ordered MgS0.2Te0.8 [I-4m2] by DFT-r2SCAN → elastic constant C13 35.45 GPa, elastic constant C33 47.83 GPa, elastic constant C44 20.39 GPa, Poisson's ratio (Hill average) 0.340, longitudinal speed of sound in a polycrystal 4.144 km/s, transverse speed of sound in a polycrystal 2.038 km/s
Ag4TiTe4 [I-42m] by GAM → elastic constant C13 17.33 GPa, elastic constant C33 31.93 GPa, elastic constant C44 10.95 GPa, Poisson's ratio (Hill average) 0.308, longitudinal speed of sound in a polycrystal 2.504 km/s, transverse speed of sound in a polycrystal 1.319 km/s
ScPtPd2 [P4/mmm] by DFT-PBEsol → elastic constant C13 150.3 GPa, elastic constant C33 261.4 GPa, elastic constant C44 109.9 GPa, Poisson's ratio (Hill average) 0.307, longitudinal speed of sound in a polycrystal 4.932 km/s, transverse speed of sound in a polycrystal 2.602 km/s
B7NP6 [I-4m2] by DFT-PBEsol → elastic constant C13 91.06 GPa, elastic constant C33 369.9 GPa, elastic constant C44 124.2 GPa, Poisson's ratio (Hill average) 0.190, Vickers hardness (empirical estimate) 21.50 GPa, longitudinal speed of sound in a polycrystal 11.04 km/s
Al2CTe [I-42d] by DFT-PBEsol → elastic constant C13 77.85 GPa, elastic constant C33 121.9 GPa, elastic constant C44 79.56 GPa, Poisson's ratio (Hill average) 0.266, longitudinal speed of sound in a polycrystal 6.149 km/s, transverse speed of sound in a polycrystal 3.474 km/s
ZnYSn2 [P4/mmm] by DFT-PBEsol → elastic constant C13 50.95 GPa, elastic constant C33 106.7 GPa, elastic constant C44 28.59 GPa, Drude plasma energy (mean over directions) 6.994 eV, Drude plasma energy (in the basal plane) 7.212 eV, Drude plasma energy (along c) 6.538 eV
Sr2SbCl [R-3m] by BEEF-vdW → elastic constant C13 13.81 GPa, elastic constant C33 25.49 GPa, elastic constant C44 12.15 GPa, Poisson's ratio (Hill average) 0.277, longitudinal speed of sound in a polycrystal 3.127 km/s, transverse speed of sound in a polycrystal 1.736 km/s
MgHfPd2 [P4/mmm] by DFT-PBEsol → elastic constant C13 86.39 GPa, elastic constant C33 134.3 GPa, elastic constant C44 50.12 GPa, Drude plasma energy (mean over directions) 5.832 eV, Drude plasma energy (in the basal plane) 5.697 eV, Drude plasma energy (along c) 6.094 eV
NbPdAl [I4mm] by DFT-PBEsol → elastic constant C13 141.7 GPa, elastic constant C33 260.8 GPa, elastic constant C44 120.0 GPa, Drude plasma energy (mean over directions) 4.166 eV, Drude plasma energy (in the basal plane) 4.422 eV, Drude plasma energy (along c) 3.600 eV
CsY2TlTe4 [P-6m2] by DFT-PBEsol → elastic constant C13 22.28 GPa, elastic constant C33 60.45 GPa, elastic constant C44 21.99 GPa, Poisson's ratio (Hill average) 0.262, longitudinal speed of sound in a polycrystal 3.065 km/s, transverse speed of sound in a polycrystal 1.740 km/s
KTlI2 [R3m] by DFT-PBEsol → elastic constant C13 12.15 GPa, elastic constant C33 26.77 GPa, elastic constant C44 9.75 GPa, Poisson's ratio (Hill average) 0.325, longitudinal speed of sound in a polycrystal 2.132 km/s, transverse speed of sound in a polycrystal 1.085 km/s
YNiRh [P-6m2] by DFT-HSE06 → elastic constant C13 76.23 GPa, elastic constant C33 136.9 GPa, elastic constant C44 40.79 GPa, Poisson's ratio (Hill average) 0.348, longitudinal speed of sound in a polycrystal 4.788 km/s, transverse speed of sound in a polycrystal 2.314 km/s
RbLiZnO2 [P3m1] by DFT-PBEsol → elastic constant C13 38.63 GPa, elastic constant C33 154.7 GPa, elastic constant C44 39.22 GPa, Poisson's ratio (Hill average) 0.256, longitudinal speed of sound in a polycrystal 5.248 km/s, transverse speed of sound in a polycrystal 3.005 km/s
BaEu3Zn2 [P4mm] by DFT-HSE06 → elastic constant C13 8.38 GPa, elastic constant C33 30.71 GPa, elastic constant C44 12.23 GPa, largest spin moment on one atom 7.102 μB, Poisson's ratio (Hill average) 0.189, longitudinal speed of sound in a polycrystal 2.577 km/s
Zr2NbPd [P4/mmm] by DFT-PBEsol → elastic constant C13 108.1 GPa, elastic constant C33 187.9 GPa, elastic constant C44 56.81 GPa, Drude plasma energy (mean over directions) 4.768 eV, Drude plasma energy (in the basal plane) 5.036 eV, Drude plasma energy (along c) 4.180 eV
CaScSe2 [P4/mmm] by DFT-PBEsol → elastic constant C13 17.49 GPa, elastic constant C33 169.1 GPa, elastic constant C44 32.19 GPa, Poisson's ratio (Hill average) 0.234, longitudinal speed of sound in a polycrystal 5.296 km/s, transverse speed of sound in a polycrystal 3.121 km/s